Simulation summary

Al1 Ru1 Y1 in Pnma was studied in DFT (r2SCAN), where its nearest neighbours (Ru–Al) equals 2.59 Å and its nearest neighbours (Y–Ru) equals 2.84 Å. Within r²SCAN+rVV10, C10H6Cl4O2P2 in P21 is found to have a nearest neighbours (C–H) of 1.08 Å, a nearest neighbours (C–C) of 1.37 Å, a nearest neighbours (P–O) of 1.47 Å and a nearest neighbours (P–Cl) of 2.01 Å. Within DFT (r2SCAN), VMo4Rh5 in Pmmm is found to have a nearest neighbours (Rh–Rh) of 2.66 Å, a nearest neighbours (V–Mo) of 2.68 Å and a nearest neighbours (Mo–Rh) of 2.72 Å. Within DFT (r2SCAN), Au4 Ga2 Sn1 in Cmmm is found to have a nearest neighbours (Au–Ga) of 2.56 Å and a nearest neighbours (Au–Sn) of 2.92 Å. Within r²SCAN+rVV10, Ca1 Ga1 Rh1 Sr1 in R3m is found to have a nearest neighbours (Rh–Ga) of 2.45 Å, a nearest neighbours (Ca–Ga) of 3.09 Å and a nearest neighbours (Sr–Rh) of 3.25 Å. Cu5Ga in C2/m was studied in DFT (r2SCAN), where its nearest neighbours (Cu–Cu) equals 2.52 Å and its nearest neighbours (Cu–Ga) equals 2.55 Å. Within DFT (r2SCAN), Mo1 Nb1 Ta6 in Cmmm is found to have a nearest neighbours (Ta–Mo) of 2.82 Å, a nearest neighbours (Ta–Nb) of 2.84 Å and a nearest neighbours (Ta–Ta) of 2.84 Å. Within DFT (r2SCAN), F6 Ir1 La1 in P-31c is found to have a nearest neighbours (Ir–F) of 2.01 Å and a nearest neighbours (La–F) of 2.35 Å. Pd6Al in R-3m was studied in DFT (r2SCAN), where its nearest neighbours (Pd–Al) equals 2.59 Å and its nearest neighbours (Pd–Pd) equals 2.62 Å. Fe1 Ni5 Rh4 in C2/m was studied in DFT (r2SCAN), where its nearest neighbours (Ni–Rh) equals 2.51 Å, its nearest neighbours (Ni–Ni) equals 2.55 Å and its nearest neighbours (Fe–Rh) equals 2.57 Å. Ca5 Mg1 S6 in C2/m was studied in DFT (r2SCAN), where its nearest neighbours (Mg–S) equals 2.71 Å and its nearest neighbours (Ca–S) equals 2.80 Å. Cu3PdBr8 in C2/m was studied in r²SCAN+rVV10, where its nearest neighbours (Cu–Br) equals 2.41 Å and its nearest neighbours (Pd–Br) equals 2.44 Å. Within DFT (r2SCAN), Pd3 Rh3 Ti2 in Pmmm is found to have a nearest neighbours (Ti–Rh) of 2.67 Å, a nearest neighbours (Rh–Pd) of 2.70 Å and a nearest neighbours (Pd–Pd) of 2.71 Å. Within DFT (r2SCAN), Ba1 Cu2 Rh1 in R-3m is found to have a nearest neighbours (Rh–Cu) of 2.50 Å and a nearest neighbours (Ba–Cu) of 3.01 Å. Tl4CdPu3O12 in Im-3m was studied in DFT (r2SCAN), where its nearest neighbours (Pu–O) equals 1.93 Å, its nearest neighbours (Cd–O) equals 2.36 Å and its nearest neighbours (Tl–O) equals 3.03 Å. Fe8 Ni1 in I4/mmm was studied in DFT (r2SCAN), where its nearest neighbours (Fe–Fe) equals 2.47 Å and its nearest neighbours (Fe–Ni) equals 2.47 Å. Within DFT (r2SCAN), Al1 Ge1 Pr1 in I41md is found to have a nearest neighbours (Al–Ge) of 2.45 Å and a nearest neighbours (Pr–Al) of 3.25 Å. Within DFT (r2SCAN), Eu1 F1 Sb1 Zn1 in P4/nmm is found to have a nearest neighbours (Eu–F) of 2.52 Å and a nearest neighbours (Zn–Sb) of 2.72 Å. Within DFT (r2SCAN), Ir1 Pd2 Zr3 in Cmmm is found to have a nearest neighbours (Zr–Ir) of 2.81 Å and a nearest neighbours (Zr–Pd) of 2.83 Å. Within DFT (r2SCAN), Ag1 Ga3 in Pm-3m is found to have a nearest neighbours (Ag–Ga) of 2.92 Å. Au2 Ca3 Mg1 in Immm was studied in DFT (r2SCAN), where its nearest neighbours (Ca–Au) equals 2.98 Å and its nearest neighbours (Mg–Au) equals 3.09 Å. Ti4FeRh in P4/mmm was studied in DFT (r2SCAN), where its nearest neighbours (Ti–Fe) equals 2.58 Å and its nearest neighbours (Ti–Rh) equals 2.66 Å. La3 Pb3 Pd1 Pt2 in P-62m was studied in DFT (r2SCAN), where its nearest neighbours (Pd–Pb) equals 2.88 Å, its nearest neighbours (Pt–Pb) equals 3.00 Å and its nearest neighbours (La–Pt) equals 3.17 Å. Sr3Ga2Al3 in P63/mmc was studied in DFT (r2SCAN), where its nearest neighbours (Ga–Al) equals 2.69 Å and its nearest neighbours (Sr–Ga) equals 3.25 Å. Within DFT (r2SCAN), La1 Mg4 Pt2 Sr1 in Amm2 is found to have a nearest neighbours (Mg–Pt) of 2.75 Å, a nearest neighbours (Sr–Pt) of 3.05 Å and a nearest neighbours (La–Pt) of 3.11 Å. Within DFT (r2SCAN), Cr1 Se8 V4 in F-43m is found to have a nearest neighbours (Cr–Se) of 2.43 Å and a nearest neighbours (V–Se) of 2.46 Å. Within DFT (r2SCAN), ZrNb2Ga2 in P4/mbm is found to have a nearest neighbours (Ga–Ga) of 2.48 Å, a nearest neighbours (Nb–Ga) of 2.68 Å and a nearest neighbours (Zr–Ga) of 2.81 Å. Ni2Pt in Cmcm was studied in DFT (r2SCAN), where its nearest neighbours (Ni–Ni) equals 2.53 Å and its nearest neighbours (Ni–Pt) equals 2.54 Å. Au3 Ba2 In6 in P-62m was studied in DFT (r2SCAN), where its nearest neighbours (Au–In) equals 2.77 Å and its nearest neighbours (Ba–Au) equals 3.59 Å. Within DFT (r2SCAN), Na1 O1 Pa1 S2 in Cmcm is found to have a nearest neighbours (Pa–O) of 2.14 Å and a nearest neighbours (Na–S) of 2.75 Å. La2Au3Ga4Ge in P-4m2 was studied in DFT (r2SCAN), where its nearest neighbours (Au–Ga) equals 2.50 Å, its nearest neighbours (Ga–Ge) equals 2.62 Å and its nearest neighbours (La–Ga) equals 3.39 Å. Within r²SCAN+U, Ac3CuMn2O9 in P-3m1 is found to have a nearest neighbours (Mn–O) of 1.89 Å, a nearest neighbours (Cu–O) of 2.05 Å and a nearest neighbours (Ac–O) of 2.77 Å.